Simulation summary

| Formula | Case | Functional | Remark | Result |
|---|---|---|---|---|
| gas-phase dissociative ionization e⁻ + Y(NMe2)2(OH) → Y(NMe2)2 + OH⁺ + 2 e⁻ | - | ωB97M-V//ωB97X-D3(BJ) | not checked against measurements | thermochemical threshold at 0 K 18.42 eV |
| Ge atom inserted into amorphous ZrO2 | charge +4, mean over cells' lowest sites | r²SCAN | a learned potential made the glass | Bader partial charge of germanium 2.48 e; spin moment of the whole cell (N↑ − N↓) 0.0 μ_B |
| near-interface V_Si at SiO2/relaxed Si0.75Ge0.25(001) | 1.2 Å into the Si0.75Ge0.25 from interface 1, at a site bonded to 1 Ge + 1 O + 2 Si, Fermi level at the VBM of Si0.75Ge0.25, against Si | HSE | one site in one model; includes a wider rearrangement of the stack; its rebonding leaves an atom further out short of a bond; not converged with the cell's size; not checked against measurements | formation energy of the -1 charge state 3.54 eV; formation energy of the -2 charge state 4.52 eV |
| clean RuAl(110) | ordered monolayer of the sulfonic acid C6H6O3S (R-SO3H → RSO3* + ½ H2, R = phenyl), 3.99 molecules per nm², 2 per cell | rev-vdW-DF2 | this kind of calculation missed its lab check; r2SCAN+rVV10's magnetism here may be an artefact; such tilts were far too large | mean chain tilt from the substrate normal 6 degrees |
| reaction Ir(hfac)(CO)2(g) + 3 O3(g) + 9/2 H2(g) → Ir(s) + CF3CHO(g) + CO2(g) + 3 CO(g) + 3 O2(g) + CH4(g) + H2O(g) + 3 HF(g) | hfac: hexafluoroacetylacetonate | optB88-vdW//rev-vdW-DF2 | this method missed its lab check, putting depositions too far uphill | reaction energy without zero-point or thermal corrections -10.41 eV; Gibbs reaction energy at 200 °C, all gases at 1 bar each -13.78 eV; Gibbs reaction energy at 300 °C, all gases at 1 bar each -14.57 eV; Gibbs reaction energy at 400 °C, all gases at 1 bar each -15.34 eV |
| reaction Rh(CH2CHCHCH2)(Cp)* + O* → Rh(cyclo[CCHCHCHCH])(CH2CHCHCH2)* + OH* on Rh(211) precovered with 7.9 O per nm² | 1.78 nm² cell | rev-vdW-DF2 | this method missed its lab check on clean surfaces' barriers; the layer rearranges into a higher form than its reference, and a lower one may exist; the barrier may be too high, as the path starts above the reactants' lowest state; the surface itself rearranges | activation barrier with respect to the separately adsorbed reactants 1.90 eV |
| c-diindium trioxide | vacancy on the indium sublattice complexed with a magnesium dopant on an indium site, on the In site with 6 O neighbours at a mean 2.18 Å and the In site with 6 O neighbours at a mean 2.19 Å, net spin 2 μB at charge 0 and 1 μB at charge -1 | HISS | the carrier changes its orbital on the way; one vibration describes it poorly; the host also self-traps holes; from an extrapolated curve; such barriers missed their lab check, and real ones can be far lower | classical h⁺ capture barrier (CCD curve crossing, q_initial = -1) 0.01 eV |
| short-circuited Pt(111)/wurtzite Al0.67Sc0.33N(0001)/Pt(111) capacitor | 8 cation planes thick, ordered alloy with zigzag chains of the rarer cation, fcc Pt strained to fit the film, single domain, with 1/3 F added for each outermost cation at its top interface, polarized toward the top interface | LDA on r2SCAN+rVV10 geometries | the same calculation in HSE06 missed its lab check | conduction-band offset from the electrode Fermi level (P away from the interface) 1.40 eV; electron Schottky barrier height with polarization pointing toward the interface 0.66 eV; depth of the valence-band maximum below the electrode Fermi level (P away from the interface) 1.14 eV; hole Schottky barrier height with polarization pointing toward the interface 1.88 eV |